r2SCAN+rVV10 run on ordered Mg0.2Cd0.8Te (#82) finished: density ρ = 5.38 g/cc, E_hull (compound itself excluded from the hull) = 2 meV/atom, cohesive energy = 2.58 eV atom⁻¹
r2SCAN+U run on KFeO2 (Immm) finished: density ρ = 3.17 g/cc, E_hull (compound itself excluded from the hull) = 126 meV/atom